DFT results

At the ωB97X-D3(BJ) level, the transition state for the gas-phase protolysis reaction Ga(CH3)F2 + HF → GaF3 + CH4 (singlet path) shows a Ga-C distance (breaking bond) of 2.09 Å, a Ga-C Mayer bond order (breaking bond) of 0.70, a H-F distance (breaking bond) of 1.19 Å, a H-F Mayer bond order (breaking bond) of 0.40, a Ga-F distance (forming bond) of 1.95 Å and a Ga-F Mayer bond order (forming bond) of 0.53. According to ωB97X-D3(BJ), the saddle point for the gas-phase Ga(C2H5)3 + GeH4 → GaH(C2H5)2 + GeH3CH2CH3 ligand-exchange reaction (singlet path) has a Ga-C distance (breaking bond) of 2.21 Å, a Ga-C Mayer bond order (breaking bond) of 0.51, a Ge-H distance (breaking bond) of 1.85 Å, a Ge-H Mayer bond order (breaking bond) of 0.34, a Ga-H distance (forming bond) of 1.66 Å and a Ga-H Mayer bond order (forming bond) of 0.54. According to ωB97X-D3(BJ), the reactant complex of the gas-phase ligand exchange GaH2(C2H5) + BH3 → GaH3 + BH2CH2CH3 (singlet) has a Ga-C distance (bond that the reaction breaks) of 1.96 Å, a Ga-C Mayer bond order (bond that the reaction breaks) of 1.04, a B-H distance (bond that the reaction breaks) of 1.29 Å, a B-H Mayer bond order (bond that the reaction breaks) of 0.53, a Ga-H distance (bond that the reaction forms) of 1.79 Å and a Ga-H Mayer bond order (bond that the reaction forms) of 0.41.